orthorhombic yttrium trifluoride [Pnma, No. 62], point defect Li_{i} by r2SCAN, against HSE06's band edges => donor depth below Ec 1.20 eV, depth of the deepest CTL from the closest band edge 1.20 eV, acceptor CTL w.r.t. VBM 9.44 eV
bismuth scandate (BiScO3) [C2/c, No. 15], point defect H_{i} by r2SCAN, against HSE06's band edges => donor depth below Ec 0.75 eV, acceptor CTL w.r.t. VBM 3.14 eV, depth of the deepest CTL from the closest band edge 0.75 eV, formation energy of H_i⁺ at the VBM relative to H2 gas -1.53 eV
wolframite-type scandium tantalate, vanadium on the Sc site by r2SCAN, against HSE06's band edges => donor depth below Ec 2.99 eV, acceptor CTL w.r.t. VBM 4.12 eV, depth of the deepest CTL from the closest band edge 2.81 eV, photon energy ħω_max at the maximum of the defect emission band 1.98 eV, classical energy barrier to non-radiative capture at the defect 0.97 eV
calcium zinc oxysulfide (CaZnOS) [P63mc, No. 186], point defect Pb_{Ca} by r2SCAN, against HSE06's band edges => donor depth below Ec 3.31 eV, depth of the deepest CTL from the closest band edge 0.73 eV, photon energy ħω_max at the maximum of the defect emission band 2.74 eV, classical energy barrier to non-radiative capture at the defect 3.29 eV
Ag2GeSeS2 [Cmc21, No. 36], point defect Pd_{Ag} by r2SCAN, against HSE06's band edges => donor depth below Ec 1.00 eV, depth of the deepest CTL from the closest band edge 0.46 eV, dopant acceptor ionization energy EA − EV 1.22 eV
Hf7TiO16 [P-1], Al on Hf's site by r2SCAN, against HSE06's band edges => donor depth below Ec 3.44 eV, acceptor CTL w.r.t. VBM 1.13 eV, depth of the deepest CTL from the closest band edge 1.13 eV
Hf3GeO8 [I-42m, No. 121], point defect N_{i} by r2SCAN, against HSE06's band edges => donor depth below Ec 4.61 eV, acceptor CTL w.r.t. VBM 2.66 eV, depth of the deepest CTL from the closest band edge 2.66 eV
disilicon dinitride oxide (Si2ON2) [Cmc21, No. 36], point defect F_{O} by r2SCAN, against HSE06's band edges => donor depth below Ec 2.70 eV, depth of the deepest fluorine defect level 2.70 eV, acceptor CTL w.r.t. VBM 3.90 eV
eulytine (bismuth orthosilicate), point defect Co_{i} by r2SCAN, against HSE06's band edges => donor depth below Ec 1.51 eV, acceptor CTL w.r.t. VBM 3.82 eV, depth of the deepest CTL from the closest band edge 2.59 eV
Hf7SiO16 [P1, No. 1], point defect Cr_{Hf} by r2SCAN, against HSE06's band edges => donor depth below Ec 4.70 eV, acceptor CTL w.r.t. VBM 2.01 eV, depth of the deepest CTL from the closest band edge 2.01 eV
Ru2SeS3 [P21, No. 4], point defect In_{Ru} by a hydrogen-like model (on r2SCAN's band mass) (remark: a hydrogen-like estimate) => donor depth below Ec 0.01 eV, depth of the deepest CTL from the closest band edge 0.01 eV
CuCdGaS3 [Cm, No. 8], point defect Cr_{Ga} by r2SCAN, against HSE06's band edges => donor depth below Ec 1.11 eV, acceptor CTL w.r.t. VBM 1.20 eV, depth of the deepest CTL from the closest band edge 0.31 eV, photon energy ħω_max at the maximum of the defect emission band 0.94 eV, classical energy barrier to non-radiative capture at the defect 1.31 eV
CdAl4Sb4S [R3m, No. 160], point defect Cd_{Al} by r2SCAN, against HSE06's band edges => donor depth below Ec 1.32 eV, acceptor CTL w.r.t. VBM 0.36 eV, depth of the deepest CTL from the closest band edge 0.36 eV
AcH2I [P-3m1, No. 164], point defect Sb_{I} by r2SCAN+rVV10, against HSE06's band edges => donor depth below Ec 2.00 eV, acceptor CTL w.r.t. VBM 2.44 eV, depth of the deepest CTL from the closest band edge 1.51 eV
RbErZnSe3 [Cmcm], Ge on Se's site by r2SCAN+rVV10, against HSE06's band edges (remark: 4f levels left out) => donor depth below Ec 2.37 eV
β-tin(II) sulfide, point defect Zn_{i} by r2SCAN+rVV10, against HSE06's band edges => donor depth below Ec 0.10 eV, depth of the deepest CTL from the closest band edge 0.10 eV